Relaxed structures from a DFT study of these cases:
- a Se vacancy with added 2 H near the interface of amorphous Al2O3 on monolayer WSe2
- a Se vacancy near the interface of amorphous Al2O3 on monolayer WSe2

They can include metastable forms and reference structures, such as a clean host or a free molecule. Learned potentials proposed many of the starting structures, and made any amorphous part.

A periodic cell (Al64H10O100Se31W16, charge -3, net moment 1 μB), relaxed in r2SCAN+rVV10:
221
Lattice="13.1978 0 0 0 11.4296 0 0 0 19.3007" pbc="T T T"
Se 12.092 9.077 1.376
Se 0.499 0.466 1.645
Se 3.824 0.466 1.621
Se 7.148 0.471 1.623
Se 10.447 0.528 1.629
Se 2.173 3.326 1.62
Se 5.492 3.303 1.643
Se 8.751 3.337 1.596
Se 3.835 6.169 1.591
Se 7.117 6.169 1.606
Se 8.761 8.993 1.574
Se 5.473 9.069 1.577
Se 12.074 3.434 1.661
Se 0.532 6.228 1.654
Se 10.411 6.263 1.742
Se 2.148 9.017 1.659
W 10.575 8.298 3.248
W 12.006 10.778 3.226
W 8.83 10.886 3.229
W 0.498 2.43 3.298
W 3.818 2.365 3.294
W 7.176 2.373 3.31
W 10.442 2.487 3.306
W 2.222 5.229 3.283
W 5.471 5.232 3.281
W 8.716 5.187 3.3
W 12.103 5.266 3.335
W 3.891 8.055 3.267
W 7.069 8.074 3.257
W 0.317 8.195 3.276
W 5.486 10.947 3.289
W 2.175 10.961 3.28
H 10.376 11.057 4.198
H 10.568 1.342 4.546
Se 7.239 0.435 4.929
Se 0.431 0.459 4.873
Se 0.556 6.245 4.945
Se 7.109 6.19 4.943
Se 10.397 6.298 4.891
Se 2.153 9.001 4.88
Se 8.773 9.024 4.922
Se 3.824 0.467 4.964
Se 2.177 3.337 4.957
Se 5.484 3.316 4.953
Se 8.791 3.325 5.014
Se 12.085 3.377 5.001
Se 3.838 6.173 4.957
Se 5.465 9.048 4.961
Se 12.052 9.131 5.144
H 1.482 8.021 7.032
H 1.815 11.009 6.96
H 7.432 9.122 7.052
H 9.579 6.22 7.286
O 12.404 0.716 7.707
O 7.004 9.665 7.741
O 9.779 10.446 7.76
O 1.572 10.613 7.81
O 1.438 2.393 7.943
O 9.488 5.527 7.95
O 1.367 7.724 7.958
Al 10.703 0.562 8.121
O 4.262 7.646 8.087
O 9.18 1.296 8.233
O 6.897 6.227 8.161
O 7.066 3.537 8.314
Al 8.109 11.087 8.342
O 4.321 2.064 8.406
O 11.657 3.304 8.438
O 12.078 6.079 8.422
Al 5.401 9.065 8.395
O 12.195 9.082 8.381
O 6.76 0.788 8.467
Al 13.016 2.297 8.46
O 4.389 4.887 8.525
O 4.336 10.459 8.617
Al 13.084 10.667 8.552
Al 5.377 3.455 8.662
Al 12.917 7.487 8.695
Al 10.92 4.829 8.846
Al 7.973 5.064 8.815
Al 5.393 6.444 8.867
Al 5.141 0.578 9.003
Al 2.769 7.454 9.002
Al 10.614 9.566 9.019
Al 2.654 2.14 9.076
Al 8.171 2.396 9.085
Al 2.533 10.413 9.346
O 9.285 3.785 9.542
O 11.402 11.142 9.668
O 5.984 8.181 9.778
O 2.349 5.987 9.866
O 9.805 8.342 9.879
O 2.755 0.607 10.02
O 0.788 10.23 10.02
O 8.388 10.624 10.092
O 0.009 1.845 10.244
Al 3.647 4.744 10.2
O 2.936 8.8 10.185
O 2.507 3.316 10.434
O 5.284 3.539 10.514
O 0.165 7.55 10.46
O 4.964 6.074 10.641
O 5.146 0.762 10.75
O 7.785 1.891 10.717
O 7.62 5.147 10.68
O 10.633 5.594 10.671
Al 12 0.819 11.142
Al 1.032 6.093 11.107
Al 8.538 9.082 11.082
Al 9.224 4.49 11.239
O 0.079 4.569 11.252
Al 10.702 7.362 11.268
Al 5.768 7.765 11.447
Al 0.02 9.319 11.353
Al 8.588 0.4 11.452
Al 0.94 2.921 11.483
Al 6.184 1.933 11.594
Al 6.061 4.858 11.594
Al 3.56 0.727 11.663
O 10.283 1.018 11.66
O 11.498 8.954 11.718
O 9.089 7.577 11.958
Al 3.026 8.805 11.971
O 6.91 9.042 11.996
O 10.463 3.566 12.167
Al 11.732 4.831 12.155
O 12.677 10.936 12.24
O 3.648 10.474 12.397
O 2.021 6.302 12.49
O 1.349 8.976 12.536
O 9.098 10.194 12.47
O 7.092 0.51 12.589
O 1.918 1.096 12.553
O 6.455 6.478 12.636
O 11.681 6.58 12.647
O 4.4 7.912 12.602
O 12.588 1.945 12.661
O 6.625 3.407 12.661
O 4.347 1.997 12.804
O 1.826 3.557 13.047
O 4.53 4.891 13.02
O 8.775 5.231 13.146
Al 8.116 6.858 13.14
Al 10.853 10.099 13.066
Al 10.621 2.013 13.212
Al 0.364 0.604 13.471
Al 7.389 9.788 13.57
Al 2.663 5.21 13.704
O 8.767 2.308 13.752
O 12.256 4.401 13.812
Al 5.008 6.603 13.781
Al 2.785 2.068 13.892
Al 5.264 3.339 13.921
O 10.835 0.172 14.057
Al 8.113 3.92 14.076
Al 3.981 10.487 14.132
Al 7.565 1.111 14.169
Al 11.82 7.17 14.282
O 7.91 8.155 14.325
Al 1.212 9.066 14.281
Al 0.514 3.648 14.355
O 10.984 8.789 14.375
O 5.611 10.072 14.615
O 0.535 10.65 14.695
O 1.007 1.974 14.848
O 3.575 6.323 14.813
O 2.914 9.209 14.838
O 7.971 10.96 14.792
O 3.384 0.569 14.868
O 6.187 1.915 14.945
O 3.714 3.315 14.942
O 6.58 4.419 14.881
O 0.226 7.746 14.931
O 11.012 2.428 14.96
O 1.453 4.99 15.031
Al 11.251 4.156 15.303
O 11.081 6.024 15.445
O 5.844 7.1 15.421
Al 10.692 0.773 15.741
O 9.321 4.244 15.764
Al 7.567 7.764 16.053
Al 10.596 9.067 16.124
O 12.822 3.719 16.223
O 8.956 1.317 16.346
Al 4.412 6.552 16.324
Al 5.803 10.254 16.398
O 12.317 0.662 16.511
O 9.43 7.825 16.503
Al 0.243 10.697 16.533
Al 8.274 11.015 16.547
Al 3.271 0.622 16.645
Al 6.626 4.804 16.586
Al 9.628 6.053 16.611
O 9.974 10.606 16.557
Al 6.125 1.869 16.719
Al 0.402 1.99 16.67
Al 3.646 3.572 16.702
Al 0.917 4.9 16.706
Al 3.064 9.074 16.668
O 7.762 6.106 16.814
Al 0.23 7.919 16.776
O 7.218 9.328 16.812
O 12.193 9.186 16.858
Al 8.989 2.925 16.995
O 4.848 4.91 16.98
O 1.379 9.288 16.98
O 4.114 10.491 16.956
O 6.632 0.254 17.08
O 1.574 0.586 17.053
O 4.376 1.98 17.156
O 7.185 3.22 17.272
O 2.014 3.615 17.269
O 0.548 6.394 17.427
O 3.792 7.723 17.354
O 10.372 2.893 18.041
O 10.365 5.445 18.045
H 10.527 3.838 18.3
O 12.954 2.226 18.393
H 11.966 2.404 18.39
H 10.389 5.921 18.89
H 0.172 2.771 19.078

A periodic cell (Al64H10O100Se31W16, charge -1, net moment 1 μB), relaxed in r2SCAN+rVV10:
221
Lattice="13.1978 0 0 0 11.4296 0 0 0 19.3007" pbc="T T T"
Se 10.913 1.231 1.401
Se 9.261 9.814 1.433
Se 12.578 9.808 1.442
Se 1.024 1.19 1.528
Se 4.305 1.223 1.511
Se 7.638 1.215 1.478
Se 2.659 4.067 1.509
Se 5.958 4.07 1.506
Se 9.211 4.12 1.459
Se 12.577 4.128 1.473
Se 4.317 6.921 1.483
Se 7.611 6.945 1.474
Se 1.021 6.95 1.504
Se 10.914 6.951 1.483
Se 2.664 9.806 1.497
Se 5.962 9.805 1.474
W 10.884 3.146 3.035
W 12.461 0.239 3.108
W 5.98 0.277 3.149
W 9.37 0.258 3.096
W 9.26 5.995 3.145
W 4.319 8.831 3.14
W 7.632 8.858 3.13
W 10.92 8.869 3.116
W 2.664 0.263 3.188
W 0.987 3.119 3.166
W 4.309 3.124 3.181
W 7.637 3.121 3.156
W 2.673 5.978 3.163
W 5.974 5.988 3.158
W 12.55 5.994 3.158
W 1.001 8.866 3.158
H 10.937 0.711 4.096
Se 0.907 1.199 4.804
Se 4.331 1.218 4.845
Se 7.712 1.197 4.787
Se 9.303 4.045 4.792
Se 12.486 4.029 4.795
Se 2.64 4.067 4.841
Se 5.984 4.075 4.831
Se 1.005 6.94 4.802
Se 4.328 6.931 4.82
Se 7.627 6.957 4.818
Se 10.903 6.967 4.812
Se 2.676 9.774 4.824
Se 5.972 9.799 4.789
Se 9.304 9.832 4.781
Se 12.514 9.828 4.818
H 10.415 1.688 5.967
H 1.244 7.504 7.041
H 1.591 11.131 7.078
Al 10.657 1.492 7.511
H 9.389 6.226 7.498
H 7.295 8.684 7.611
O 9.282 9.849 7.693
O 12.237 0.616 7.783
O 6.687 9.416 7.804
O 1.358 10.523 7.789
O 1.335 2.265 8.005
O 9.327 5.383 7.955
O 1.163 7.523 8.011
O 6.711 5.976 8.142
O 4.073 7.425 8.118
O 11.444 3.019 8.249
O 11.997 8.866 8.153
O 9.178 1.003 8.321
O 6.938 3.29 8.307
O 11.963 5.808 8.349
O 6.695 0.579 8.448
O 4.216 1.85 8.421
Al 8.026 10.821 8.399
Al 5.152 8.855 8.531
Al 12.814 10.475 8.543
Al 12.936 2.098 8.56
O 4.224 4.654 8.571
O 4.148 10.294 8.613
Al 5.254 3.249 8.741
Al 12.666 7.303 8.695
Al 7.813 4.832 8.815
Al 10.752 4.642 8.852
Al 5.228 6.229 8.91
Al 10.43 9.432 8.877
Al 5.058 0.365 8.996
Al 2.578 7.27 9.04
Al 2.562 1.953 9.131
Al 8.035 2.098 9.063
Al 2.326 10.247 9.339
O 9.182 3.572 9.486
O 11.373 10.72 9.732
O 5.795 7.905 9.831
O 2.143 5.818 9.907
O 0.632 9.939 9.945
O 9.859 8.217 9.976
O 2.577 0.42 10.064
Al 3.438 4.581 10.233
O 2.804 8.62 10.189
O 8.247 10.411 10.17
O 12.961 1.719 10.32
O 2.365 3.129 10.466
O 13.008 7.337 10.484
O 5.206 3.279 10.555
O 5.026 0.533 10.738
O 7.669 1.698 10.73
O 7.494 4.919 10.666
O 10.527 5.393 10.667
O 4.793 5.817 10.674
Al 11.782 0.481 10.99
Al 8.495 8.883 11.138
Al 9.117 4.288 11.214
Al 0.814 5.945 11.151
O 13.124 4.387 11.299
Al 10.698 7.231 11.312
Al 13.053 9.266 11.4
Al 8.459 0.21 11.483
Al 5.655 7.555 11.517
Al 6.041 1.728 11.601
Al 0.781 2.743 11.551
Al 5.919 4.645 11.604
Al 3.454 0.502 11.687
O 10.183 0.81 11.703
O 9.034 7.372 11.993
Al 2.901 8.594 11.981
O 6.822 8.798 12.034
O 11.427 8.829 11.99
O 10.343 3.342 12.151
Al 11.577 4.641 12.207
O 12.711 10.93 12.157
O 3.564 10.245 12.405
O 1.858 6.134 12.507
O 1.217 8.805 12.52
O 6.958 0.327 12.6
O 1.881 0.872 12.622
O 4.267 7.682 12.637
O 8.939 9.989 12.564
O 6.523 3.211 12.682
O 6.343 6.251 12.656
O 11.562 6.387 12.688
O 4.286 1.785 12.816
O 12.688 1.986 12.892
O 1.759 3.355 13.044
O 4.416 4.67 13.04
O 8.663 5.003 13.135
Al 8.022 6.646 13.149
Al 10.49 1.827 13.244
Al 10.605 9.825 13.256
Al 0.312 0.437 13.476
Al 7.265 9.538 13.624
Al 2.469 5.004 13.713
O 8.64 2.094 13.788
Al 4.874 6.352 13.81
Al 2.697 1.866 13.936
Al 5.129 3.13 13.94
Al 7.876 3.678 13.932
O 12.063 4.274 13.884
Al 3.875 10.263 14.14
O 10.751 11.389 14.093
Al 7.429 0.89 14.184
Al 0.296 3.315 14.221
Al 11.686 6.956 14.335
Al 1.08 8.873 14.267
O 7.797 7.906 14.382
O 10.792 8.54 14.524
O 5.501 9.83 14.637
O 0.407 10.454 14.709
O 3.423 6.075 14.842
O 2.784 8.998 14.842
O 7.842 10.749 14.83
O 3.308 0.344 14.898
O 0.982 1.779 14.944
O 6.463 4.212 14.895
O 0.102 7.562 14.947
O 6.069 1.707 14.966
O 10.878 2.226 14.987
O 3.613 3.093 14.979
O 1.236 4.713 14.985
Al 11.108 3.971 15.371
O 5.716 6.84 15.471
O 10.98 5.869 15.555
Al 10.589 0.567 15.775
O 9.278 4.084 15.917
Al 7.448 7.526 16.12
O 12.635 3.489 16.306
Al 10.46 8.823 16.262
O 8.865 1.103 16.405
Al 4.265 6.311 16.351
Al 5.686 10.043 16.416
O 12.206 0.459 16.563
Al 6.5 4.594 16.598
O 9.277 7.608 16.649
O 9.854 10.391 16.617
Al 0.135 10.492 16.551
Al 8.157 10.813 16.577
Al 3.147 0.395 16.663
Al 5.987 1.659 16.732
Al 0.297 1.8 16.699
Al 3.501 3.353 16.726
Al 0.744 4.671 16.651
Al 9.532 5.836 16.72
Al 2.941 8.849 16.659
Al 0.11 7.701 16.777
O 7.643 5.871 16.926
O 7.083 9.107 16.857
Al 8.856 2.723 17.011
O 4.715 4.68 17.02
O 12.074 8.96 16.958
O 1.262 9.068 17.01
O 3.995 10.258 16.988
O 6.51 0.048 17.115
O 1.456 0.366 17.122
O 4.238 1.761 17.196
O 7.05 3.003 17.294
O 1.864 3.427 17.301
O 0.317 6.144 17.439
O 3.618 7.48 17.375
O 10.156 2.759 18.172
O 10.399 5.367 18.186
H 11.317 5.669 18.186
H 11.764 2.249 18.315
H 10.359 3.717 18.343
O 12.753 2.08 18.431
H 13.095 2.858 18.899

A periodic cell (Al64H10O100Se31W16, charge -4), relaxed in r2SCAN+rVV10:
221
Lattice="13.1978 0 0 0 11.4296 0 0 0 19.3007" pbc="T T T"
Se 10.972 1.114 1.341
Se 7.607 1.153 1.378
Se 12.668 9.679 1.407
Se 9.347 9.753 1.441
Se 4.341 1.154 1.491
Se 9.346 3.942 1.541
Se 2.738 4.012 1.482
Se 6.022 4.016 1.478
Se 12.65 4.067 1.479
Se 7.703 6.84 1.462
Se 1.086 6.865 1.538
Se 4.383 6.851 1.486
Se 10.988 6.851 1.519
Se 2.716 9.727 1.493
Se 6.026 9.72 1.452
Se 1.045 1.132 1.551
W 9.291 0.368 3.028
W 12.459 0.081 3.083
W 6.032 0.211 3.119
W 11.143 2.934 3.082
W 7.622 2.973 3.128
W 4.383 8.762 3.131
W 7.696 8.766 3.095
W 11.054 8.781 3.114
W 2.72 0.19 3.166
W 1.071 3.131 3.161
W 4.378 3.068 3.16
W 2.758 5.891 3.173
W 6.049 5.919 3.151
W 9.325 5.884 3.152
W 12.618 5.89 3.19
W 1.062 8.796 3.168
H 10.972 1.1 3.906
Se 0.928 1.128 4.748
Se 9.4 3.87 4.735
Se 9.377 9.852 4.677
Se 7.712 1.13 4.83
Se 4.379 1.15 4.818
Se 6.05 4.004 4.819
Se 1.085 6.868 4.818
Se 4.408 6.868 4.816
Se 7.708 6.885 4.81
Se 10.954 6.88 4.815
Se 2.744 9.718 4.817
Se 6.055 9.724 4.753
Se 12.601 3.942 4.873
Se 2.735 3.994 4.851
Se 12.577 9.759 4.867
H 10.41 1.526 5.96
H 1.625 10.861 6.942
H 1.229 7.369 7.007
H 9.377 6.107 7.334
Al 10.648 1.45 7.493
H 7.294 8.797 7.466
O 9.287 9.878 7.723
O 12.244 0.609 7.831
O 6.696 9.478 7.812
O 1.374 10.494 7.801
O 9.323 5.37 7.95
O 1.156 7.477 7.986
O 1.315 2.341 8.05
O 4.073 7.453 8.124
O 6.711 5.997 8.175
O 12.001 8.851 8.187
O 11.412 3.001 8.252
O 6.935 3.313 8.342
O 9.186 1.015 8.382
O 4.212 1.878 8.444
O 11.973 5.778 8.415
Al 8.033 10.854 8.403
O 6.704 0.624 8.496
Al 5.166 8.881 8.503
Al 12.827 10.463 8.531
Al 12.918 2.111 8.56
O 4.218 4.687 8.586
O 4.162 10.318 8.644
Al 5.247 3.282 8.733
Al 12.673 7.286 8.688
Al 10.733 4.621 8.841
Al 7.814 4.85 8.822
Al 5.221 6.257 8.91
Al 10.434 9.428 8.878
Al 5.061 0.397 9.01
Al 2.567 7.28 9.022
Al 2.552 1.981 9.135
Al 8.022 2.108 9.083
Al 2.336 10.266 9.334
O 9.174 3.593 9.518
O 5.79 7.947 9.827
O 11.38 10.698 9.757
O 2.16 5.835 9.927
O 9.835 8.241 9.994
O 0.64 9.985 9.96
O 2.577 0.443 10.065
O 2.783 8.63 10.185
O 8.214 10.442 10.189
O 12.943 1.747 10.337
Al 3.457 4.592 10.256
O 2.37 3.146 10.493
O 13.024 7.365 10.485
O 5.183 3.325 10.563
O 7.489 4.949 10.683
O 10.503 5.42 10.692
O 4.803 5.857 10.685
O 5.023 0.57 10.756
O 7.66 1.733 10.763
Al 11.773 0.49 10.978
Al 0.814 5.967 11.146
Al 8.47 8.912 11.135
Al 9.1 4.309 11.236
O 13.115 4.416 11.303
Al 10.667 7.252 11.32
Al 13.036 9.292 11.392
Al 8.445 0.238 11.495
Al 5.632 7.572 11.504
Al 6.036 1.76 11.633
Al 0.768 2.768 11.556
Al 5.925 4.669 11.619
Al 3.443 0.536 11.687
O 10.177 0.829 11.699
O 9.009 7.406 12.005
Al 2.877 8.621 11.973
O 6.795 8.823 12.033
O 11.415 8.849 12.002
O 10.338 3.369 12.161
Al 11.564 4.676 12.203
O 12.695 10.956 12.167
O 3.544 10.273 12.402
O 1.835 6.163 12.518
O 1.198 8.834 12.525
O 6.951 0.344 12.63
O 1.869 0.902 12.62
O 4.244 7.713 12.627
O 8.923 10.014 12.566
O 6.514 3.245 12.703
O 6.322 6.282 12.665
O 11.541 6.42 12.695
O 4.275 1.813 12.824
O 12.67 2.012 12.91
O 1.74 3.381 13.048
O 4.392 4.702 13.039
O 8.645 5.04 13.147
Al 10.482 1.85 13.235
Al 7.995 6.676 13.152
Al 10.587 9.851 13.261
Al 0.301 0.466 13.484
Al 7.234 9.581 13.614
Al 2.45 5.026 13.713
O 8.633 2.123 13.759
Al 4.844 6.388 13.805
Al 2.684 1.897 13.939
Al 5.133 3.165 13.95
O 12.051 4.309 13.879
Al 7.934 3.731 14.048
Al 3.849 10.289 14.14
O 10.726 11.415 14.096
Al 7.444 0.921 14.216
Al 0.274 3.339 14.244
Al 11.649 6.985 14.342
Al 1.053 8.895 14.274
O 7.767 7.942 14.373
O 10.755 8.569 14.533
O 5.476 9.861 14.632
O 0.387 10.48 14.706
O 3.393 6.108 14.833
O 2.761 9.024 14.841
O 7.825 10.758 14.835
O 3.296 0.372 14.898
O 0.984 1.798 14.937
O 6.431 4.247 14.907
O 0.061 7.592 14.947
O 6.068 1.737 14.979
O 10.852 2.256 14.976
O 3.607 3.122 14.977
O 1.23 4.733 14.987
Al 11.085 3.991 15.361
O 5.666 6.903 15.448
O 10.905 5.873 15.524
Al 10.573 0.607 15.779
O 9.162 4.081 15.797
Al 7.4 7.568 16.101
O 8.798 1.136 16.335
O 12.626 3.513 16.258
Al 4.231 6.348 16.342
Al 10.431 8.864 16.278
Al 5.659 10.068 16.417
O 12.201 0.503 16.538
Al 6.454 4.615 16.615
O 9.241 7.646 16.638
O 9.835 10.44 16.624
Al 0.116 10.532 16.558
Al 8.129 10.835 16.588
Al 3.134 0.421 16.668
Al 5.969 1.682 16.748
Al 0.324 1.846 16.719
Al 3.476 3.369 16.728
Al 0.727 4.687 16.654
Al 9.455 5.872 16.675
Al 2.915 8.883 16.669
Al 0.091 7.733 16.793
O 7.057 9.137 16.848
O 7.585 5.913 16.86
O 12.051 8.991 16.947
Al 8.815 2.745 16.986
O 4.672 4.715 17.009
O 1.236 9.104 16.989
O 3.974 10.286 16.977
O 6.482 0.068 17.108
O 1.446 0.38 17.104
O 4.222 1.787 17.186
O 7.022 3.034 17.293
O 1.82 3.384 17.252
O 0.41 6.187 17.402
O 3.609 7.522 17.367
O 10.202 2.727 18.011
O 10.209 5.277 18.108
H 11.789 2.222 18.328
H 10.349 3.659 18.317
O 12.781 2.09 18.408
H 10.434 5.858 18.845
H 13.106 2.78 19.015

A periodic cell (Al64H10O100Se31W16, charge +2), relaxed in r2SCAN+rVV10:
221
Lattice="13.1978 0 0 0 11.4296 0 0 0 19.3007" pbc="T T T"
Se 11.238 1.029 1.379
Se 1.347 1.026 1.517
Se 4.652 1.035 1.517
Se 7.976 1.033 1.483
Se 3.006 3.891 1.524
Se 6.316 3.888 1.526
Se 1.351 6.75 1.539
Se 4.666 6.731 1.51
Se 7.985 6.727 1.509
Se 11.263 6.745 1.527
Se 3.003 9.61 1.508
Se 6.305 9.605 1.486
Se 9.607 9.636 1.47
Se 12.923 9.649 1.478
Se 9.631 3.897 1.561
Se 12.871 3.918 1.571
W 12.796 0.148 3.113
W 9.699 0.154 3.099
W 11.25 2.804 3.149
W 7.96 8.652 3.143
W 11.277 8.679 3.136
W 3.003 0.076 3.186
W 6.325 0.082 3.161
W 1.344 2.936 3.188
W 4.658 2.937 3.192
W 7.981 2.921 3.185
W 3.019 5.791 3.193
W 6.328 5.796 3.187
W 9.63 5.801 3.214
W 12.887 5.812 3.218
W 4.659 8.646 3.161
W 1.354 8.681 3.177
Se 9.652 9.679 4.728
Se 1.271 1.036 4.822
Se 4.672 1.026 4.847
Se 8.043 1.016 4.821
Se 12.855 3.819 4.848
Se 4.677 6.747 4.844
Se 1.36 6.763 4.84
Se 3.016 9.601 4.845
Se 6.316 9.606 4.801
Se 12.857 9.693 4.805
Se 9.655 3.806 4.853
Se 2.999 3.882 4.863
Se 6.324 3.885 4.851
Se 7.97 6.768 4.854
Se 11.257 6.8 4.869
H 12.468 0.837 6.612
H 9.519 9.835 6.815
H 1.594 10.907 6.925
H 1.089 7.404 7.009
O 12.023 0.46 7.384
H 9.212 6.252 7.426
O 9.229 9.939 7.742
H 7.139 8.661 7.784
O 1.274 10.608 7.785
O 6.622 9.476 7.911
O 9.176 5.45 7.953
O 0.968 7.589 7.964
O 3.918 7.499 8.091
O 6.575 6.086 8.156
O 9.077 1.082 8.268
O 1.108 2.808 8.254
O 6.802 3.369 8.286
O 6.553 0.658 8.437
Al 10.8 1.305 8.438
O 4.045 1.939 8.398
O 11.876 5.765 8.439
O 11.792 8.986 8.355
Al 7.838 10.908 8.394
Al 4.989 8.926 8.528
Al 12.76 10.53 8.482
O 4.097 4.721 8.608
O 4.016 10.379 8.589
O 11.364 3.012 8.669
Al 5.12 3.316 8.741
Al 12.502 7.344 8.703
Al 7.651 4.917 8.825
Al 10.522 4.717 8.918
Al 5.073 6.298 8.908
Al 4.891 0.462 8.977
Al 7.912 2.189 9.021
Al 2.408 7.35 8.994
Al 2.397 2.091 9.136
Al 10.278 9.641 9.155
Al 13.007 3.196 9.314
Al 2.219 10.338 9.344
O 9.025 3.641 9.488
O 11.272 11.252 9.54
O 5.611 7.973 9.825
O 2.038 5.876 9.859
O 0.488 10.044 9.933
O 2.477 0.519 10.043
O 9.7 8.218 9.957
O 8.415 10.442 10.069
O 2.659 8.705 10.157
Al 3.334 4.669 10.288
O 13.075 1.763 10.397
O 5.165 3.298 10.549
O 12.975 7.387 10.452
O 2.354 3.161 10.605
O 4.941 0.596 10.721
O 7.625 1.696 10.679
O 7.377 4.994 10.674
O 10.382 5.429 10.676
O 4.701 5.863 10.699
O 12.998 4.325 10.949
Al 0.717 5.952 11.091
Al 11.882 0.681 11.243
Al 8.404 8.878 11.165
Al 8.965 4.325 11.273
Al 10.581 7.224 11.307
Al 13.019 9.205 11.379
Al 8.432 0.244 11.483
Al 5.554 7.572 11.501
Al 6.011 1.778 11.559
Al 5.826 4.665 11.629
Al 3.387 0.59 11.672
O 10.139 0.819 11.682
Al 0.921 2.513 11.735
O 11.308 8.861 11.822
Al 2.841 8.692 11.947
O 8.966 7.391 12.034
O 6.74 8.844 11.977
O 10.256 3.357 12.116
Al 11.52 4.607 12.126
O 12.659 10.817 12.2
O 3.431 10.34 12.407
O 6.894 0.349 12.548
O 1.715 5.993 12.47
O 1.16 8.747 12.519
O 8.876 10.027 12.514
O 1.717 0.987 12.581
O 11.587 6.373 12.61
O 4.166 7.741 12.613
O 6.449 3.223 12.685
O 6.249 6.298 12.661
O 4.143 1.82 12.84
O 12.401 1.76 12.767
O 4.329 4.701 13.05
O 8.566 5.011 13.111
Al 10.425 1.827 13.243
O 1.618 3.389 13.157
Al 7.926 6.657 13.161
Al 10.564 9.851 13.183
Al 0.151 0.399 13.57
Al 7.145 9.569 13.611
Al 2.433 5.034 13.749
O 8.575 2.099 13.758
O 12.067 4.192 13.776
Al 4.803 6.414 13.817
Al 5.062 3.153 13.949
Al 2.618 1.88 13.981
Al 7.872 3.707 14.048
Al 7.339 0.915 14.148
Al 3.775 10.297 14.149
O 10.697 11.381 14.078
Al 11.653 6.944 14.281
O 7.688 7.947 14.348
Al 1.023 8.847 14.277
Al 0.301 3.468 14.445
O 10.771 8.536 14.422
O 5.411 9.866 14.61
O 0.337 10.424 14.731
O 3.359 6.154 14.827
O 7.755 10.776 14.789
O 3.176 0.367 14.904
O 5.983 1.724 14.95
O 0.815 1.769 14.908
O 6.378 4.237 14.896
O 2.713 9.016 14.851
O 10.808 2.223 14.986
O 3.52 3.129 14.999
O 0.043 7.536 14.954
O 1.237 4.835 15.098
Al 11.032 3.961 15.287
O 10.884 5.816 15.428
O 5.641 6.888 15.472
Al 10.494 0.55 15.764
O 9.125 4.059 15.77
Al 7.366 7.548 16.093
O 12.615 3.526 16.219
Al 10.393 8.834 16.169
O 8.786 1.099 16.384
Al 4.195 6.342 16.355
Al 5.605 10.055 16.405
O 9.218 7.607 16.529
Al 8.071 10.813 16.543
O 12.109 0.439 16.556
Al 6.421 4.607 16.605
Al 9.442 5.844 16.631
O 9.768 10.382 16.552
Al 0.04 10.468 16.57
Al 3.063 0.409 16.684
Al 5.909 1.668 16.723
Al 0.179 1.76 16.693
Al 2.859 8.86 16.677
Al 3.436 3.38 16.761
Al 0.695 4.719 16.757
Al 0.022 7.707 16.793
O 7.017 9.128 16.827
O 7.579 5.884 16.887
O 11.986 8.969 16.911
Al 8.775 2.722 16.965
O 4.646 4.711 17.022
O 1.178 9.063 17.03
O 3.915 10.274 16.976
O 6.43 0.057 17.093
O 1.362 0.375 17.112
O 4.161 1.774 17.196
O 6.98 3.011 17.277
O 1.809 3.471 17.36
O 3.528 7.487 17.392
O 0.149 6.164 17.507
O 10.117 2.797 18.074
O 10.304 5.373 18.087
H 11.216 5.696 18.124
H 11.687 2.306 18.303
H 10.29 3.76 18.262
O 12.681 2.119 18.388
H 13.068 2.848 18.902
